First-principles data

Compound; Space group; Case; Method; Result
Ca4TeSIBr; P2/m; -; HSE06; calculated E_gap 0.00 eV
SnSi6C; Pm; -1.5% biaxial strain in the (100) plane; PBEsol; "E_strained − E_unstrained 5.993 meV atom⁻¹; average in-plane normal stress (+ tensile, − compressive) -3.573 GPa"
RuCu3; I4/mmm; -; PBEsol; enthalpy of formation 0.30 eV per atom
V4Si3Ge; R3; -; PET-OMAD-S (machine-learned potential); "G_Hill 75.15 GPa; Hill-averaged Young's modulus 197.2 GPa; max. Γ phonon freq. (computed cell) 447.2 cm^-1; enthalpy of mixing ΔH_mix from the P213 end members VGe and VSi 4.398 meV atom⁻¹; ν_VRH 0.312; polycrystalline longitudinal sound velocity 6.958 km/s"
LaAuGa2Al4; P4/mmm; -; PET-MAD-S 1.6 (machine-learned potential); "G_Hill 46.76 GPa; Hill-averaged Young's modulus 120.1 GPa; elastic stiffness c11 154.6 GPa; elastic stiffness c12 45.31 GPa; elastic stiffness c13 71.09 GPa; elastic stiffness c33 153.7 GPa"
TaMn3Ge2C2; P3m1; -; PBEsol; "near-Fermi-level density of states (DOS, window half-width ≈ 0.2 eV) 0.603 states/eV per atom; spin polarisation of the electronic states near the Fermi level -21.56 %; G_Hill 92.31 GPa; Hill-averaged Young's modulus 240.4 GPa; elastic stiffness c11 301.6 GPa; elastic stiffness c12 135.1 GPa"
BaPdHgIn; R3m; -; PET-MAD-S 1.6 (machine-learned potential); "elastic stiffness c44 15.48 GPa; ν_VRH 0.358; polycrystalline longitudinal sound velocity 2.903 km/s; S-wave velocity of the polycrystalline material 1.364 km/s; θ_D from elastic constants 149.0 K"
Ta4CN; C2/m; -; r²SCAN; lowest ω_opt(Γ) (< 0 if imaginary) 106.7 cm^-1